| Crystal | Symmetry | Case | Theory | Remark | Result |
|---|---|---|---|---|---|
| hexagonal ZrTiN2 (zirconium titanium nitride) | P-6m2 | (11-20) slab, 6.2 Å film | GGA-PBE | - | density of states within about 0.2 eV of the Fermi level 0.557 states/eV per atom |
| (1 1 0) tetragonal Fe-Pt-Ni compound Fe2PtNi3 surface | P4/mmm | 5.4 Å film | GGA-PBEsol | - | density of states within about 0.2 eV of the Fermi level 1.269 states/eV per atom; spin polarisation near the Fermi level -47.07 %; largest spin moment on one atom 2.967 μB |
| cubic CdO (cadmium oxide) | Fm-3m | (0 0 1) slab, 7.2 Å film | GGA-PBEsol | - | density of states within about 0.2 eV of the Fermi level 0.078 states/eV per atom |
| (11-20) rhombohedral Co-Cu-Al compound CoCu3Al2 surface | R-3m | 3.9 Å film | GGA-PBEsol | - | density of states within about 0.2 eV of the Fermi level 0.847 states/eV per atom; largest spin moment on one atom 1.151 μB |
| trigonal ZrTe2 (zirconium telluride) | P-3m1 | - | LDA | - | density of states within about 0.2 eV of the Fermi level 0.344 states/eV per atom; mean Fermi velocity 5.431 10⁵ m/s |
| In3Sr | P63/mmc | - | PBE+D3(BJ) | doubtful | density of states within about 0.2 eV of the Fermi level 0.480 states/eV per atom |
| (0 0 1) rock-salt ZrC surface | Fm-3m | 9.4 Å film | LDA | - | density of states within about 0.2 eV of the Fermi level 0.156 states/eV per atom |
| monoclinic WTiMo2Te8 (tungsten titanium molybdenum telluride) | Pm | two-dimensional crystal, 1 layer | PBE+D3(BJ) | - | density of states within about 0.2 eV of the Fermi level 0.433 states/eV per atom |
| PdNiGeSi | P21 | (001) surface, 5.6 Å film | GGA-PBEsol | - | density of states within about 0.2 eV of the Fermi level 0.495 states/eV per atom |
| (0 0 1) monoclinic Ni-Ga compound Ni3Ga4 surface | C2/m | 4.6 Å film | GGA-PBE | - | density of states within about 0.2 eV of the Fermi level 0.567 states/eV per atom |
| (0 1 0) orthorhombic Ba-Sr compound BaSr surface | Cmmm | 16.8 Å film | GGA-PBE | - | density of states within about 0.2 eV of the Fermi level 1.183 states/eV per atom |
| FeB-type TiSi | Pnma | (001) surface, 7.5 Å film | GGA-PBE | - | density of states within about 0.2 eV of the Fermi level 1.067 states/eV per atom |
| (1 0 0) tetragonal WGeSi surface | P4/nmm | 9.8 Å film | GGA-PBEsol | - | density of states within about 0.2 eV of the Fermi level 0.554 states/eV per atom |
| Ti2Cu | I4/mmm | (100) surface, 7.2 Å film | GGA-PBEsol | - | density of states within about 0.2 eV of the Fermi level 1.154 states/eV per atom |
| face-centered cubic Ru | - | - | GGA-PBEsol | - | density of states within about 0.2 eV of the Fermi level 1.045 states/eV per atom; mean Fermi velocity 6.957 10⁵ m/s |
| hexagonal Hf2ZrTa3N6 (hafnium zirconium tantalum nitride) | P-62m | (10-10) slab, 9.2 Å film | GGA-PBE | - | density of states within about 0.2 eV of the Fermi level 0.492 states/eV per atom |
| HfZr2CN2 | Immm | - | GGA-PBE | - | density of states within about 0.2 eV of the Fermi level 0.273 states/eV per atom |
| (11-20) hexagonal Cs2TiPCl surface | P-6m2 | 8.5 Å film | WC | - | density of states within about 0.2 eV of the Fermi level 0.493 states/eV per atom; spin polarisation near the Fermi level 1.83 %; largest spin moment on one atom 0.533 μB |
| 2H-TaS2 | - | two-dimensional crystal, 1 layer | r²SCAN+rVV10 | - | density of states within about 0.2 eV of the Fermi level 0.755 states/eV per atom |
| orthorhombic WTe2 | - | two-dimensional crystal, 2 layers | PBE+D3(BJ) | - | density of states within about 0.2 eV of the Fermi level 0.193 states/eV per atom |
| In2AsSb | Cm | (010) surface, 8.5 Å film | GGA-PBE | - | density of states within about 0.2 eV of the Fermi level 0.433 states/eV per atom |
| InLiO | P4/mmm | (110) surface, 6.4 Å film | GGA-PBE | - | density of states within about 0.2 eV of the Fermi level 0.179 states/eV per atom |
| Ag2CuSn | P21/m | (010) surface, 6.9 Å film | rev-vdW-DF2 | - | density of states within about 0.2 eV of the Fermi level 0.325 states/eV per atom |
| TaNbC2 | P-6m2 | (11-20) surface, 7.6 Å film | RPBE | - | density of states within about 0.2 eV of the Fermi level 0.373 states/eV per atom |
| Ti3CN2 | C2/m | (100) surface, 4.5 Å film | LDA | - | density of states within about 0.2 eV of the Fermi level 0.465 states/eV per atom |
| LaRu2P2 | I4/mmm | - | GGA-PBE | - | density of states within about 0.2 eV of the Fermi level 0.537 states/eV per atom |
| Ti3Sn | Pm-3m | (111) surface, 9.6 Å film | GGA-PBE | - | density of states within about 0.2 eV of the Fermi level 1.465 states/eV per atom |
| (0 0 1) tetragonal In-Bi compound InBi surface | P4/nmm | 9.7 Å film | PW91 | doubtful | density of states within about 0.2 eV of the Fermi level 0.333 states/eV per atom |
| (11-20) WC-type NbN surface | P-6m2 | 8.9 Å film | RPBE | - | density of states within about 0.2 eV of the Fermi level 0.549 states/eV per atom |
| fluorite-type CoSi2 | Fm-3m | (111) surface, 9.3 Å film | LDA | - | density of states within about 0.2 eV of the Fermi level 0.676 states/eV per atom |
| PtPdSi2 | Pmn21 | (100) surface, 3.6 Å film | r²SCAN | - | density of states within about 0.2 eV of the Fermi level 0.603 states/eV per atom |
| (11-20) rhombohedral Co-Cu compound CoCu surface | R-3m | 5.0 Å film | PBE+rVV10L | - | density of states within about 0.2 eV of the Fermi level 1.071 states/eV per atom; spin polarisation near the Fermi level -62.14 %; largest spin moment on one atom 1.868 μB |